First-principles data

With r2SCAN+rVV10, we obtain for the reaction La-O + H2 → La-H + H-O of one molecule with one La-O bond in amorphous-phase LaAlO$_3$ (at one 2.4 Å bond picked for a low transition state, with the attacked La bonded to 7 O, and the leaving O to 1 Al and 2 La at angles of 102° and 125° to the bond) (remark: not checked against measurements; a learned potential made the glass; the search is unsure in glasses with a metal) an initial-state energy (molecule next to the bond) referenced to the free gas and the bare glass of 0.28 eV.
Calculations on W on Hf's site next to a vacancy of Hf in monoclinic HfO2 [P21/c] (net spin 1 μB at charge +1 and 0 μB at charge 0, in a metastable form at charge 0) with HSE06 + one-dimensional multiphonon theory (remark: one charge is never the lowest (negative U); the host also self-traps holes; from an extrapolated curve; near or past the s-wave limit, so it only shows fast capture; depends on where the coupling is taken; such values missed their lab check badly, and real capture can be far faster) yield a σ$_p$ (direct multiphonon, 300 K, q = 0) of 2.4e-14 cm², a σ$_p$ (direct multiphonon, 150 K, q = 0) of 2.9e-14 cm², a σ$_p$ (direct multiphonon, 450 K, q = 0) of 2.2e-14 cm², a hole capture coefficient C$_p$ at 300 K by direct multiphonon capture, initial charge state 0 of 1.6e-07 cm³/s and an E$_a$ of the hole-capture cross-section σ$_p$(T) around 300 K (initial charge state q = 0) of -0.01 eV.